DFT results

Crystal	Space group	Functional	Remark	Result
ZnGeAsP	R3m	r²SCAN + spin-orbit coupling	The undoped crystal's own electrons and holes change the coefficient by 10 μV/K or more up to 10²⁰ per cm³ at 300 K, up to 10²⁰ at 600 K and up to 10²⁰ at 900 K, and the second set's often at heavier doping and lower temperature too. Those values, of which some even have their sign reversed, hang on the overlap, and on giving electrons and holes the same relaxation time. r2SCAN can close a real gap. HSE06 gives these bands a gap of 0.04 eV	S (undoped, 300 K) -74 μV K⁻¹; S (undoped, 600 K) -73 μV K⁻¹; S (undoped, 900 K) -72 μV K⁻¹
ordered ZnSe₀.₇₅S₀.₂₅	R3m	r²SCAN + spin-orbit coupling	-	Seebeck coefficient along a at zero doping and T = 900 K -646 μV K⁻¹; S_c (undoped, 900 K) -974 μV K⁻¹